{"formula": "16H polytype of cadmium iodide", "sg": "P6_3mc, no. 186", "case": "2D sheet, thickness 1 layer", "xc": "PET-MAD-S 1.6+D3(BJ) (machine-learned potential)", "cleavage energy [J/m²]": 0.22}
{"formula": "InGaAl4As6", "sg": "P3m1, no. 156", "case": "P on the As site (site 1 of 6), 1/24 substitution", "xc": "DFT-HSE06", "calculated widest gap near the Fermi level [eV]": 1.384, "calculated gap between filled and empty levels [eV]": 1.384}
{"formula": "GdAl", "case": "(110)-oriented film, ~8 Å thick, outermost Al replaced by In", "xc": "PBEsol+SOC", "magnetic moment [μB per atom]": 3.75}
{"formula": "HfRu2Si2", "sg": "I4/mmm", "case": "(100) surface, 8.1 Å film", "xc": "DFT-HSE06", "work function [eV]": 4.86}